Simulation summary

| Compound | Space group | Functional | Direct optical absorption onset E$_{onset}$ at 1 μm⁻¹ [eV] | Calculated absorption onset relative to the band gap [eV] | Direct optical absorption onset E$_{onset}$ at 10 μm⁻¹ [eV] | Direct optical absorption coefficient α at λ = 589 nm [per μm] | Limiting efficiency of a 0.5-micrometre-thick solar cell based on the direct absorption spectrum [%] |
|---|---|---|---|---|---|---|---|
| rhombohedral sodium lithium neptunium bromide (NaLi$_{2}$NpBr$_{6}$) | R3, No. 146 | r²SCAN+rVV10 shifted to the HSE06 gap | 4.90 | 1.07 | 5.13 | 0.00 | 0.0 |